{"formula": "gas-phase reaction NiBr → Ni + Br", "xc": "a collision-limit estimate on PBE0-D3(BJ)", "remark": "not checked against measurements; a ground state's spin is unsure", "common logarithm of an upper bound on the high-pressure-limit rate constant in s⁻¹ at 200 °C": -20.4, "common logarithm of an upper bound on the high-pressure-limit rate constant in s⁻¹ at 300 °C": -14.2, "common logarithm of an upper bound on the high-pressure-limit rate constant in s⁻¹ at 400 °C": -9.9}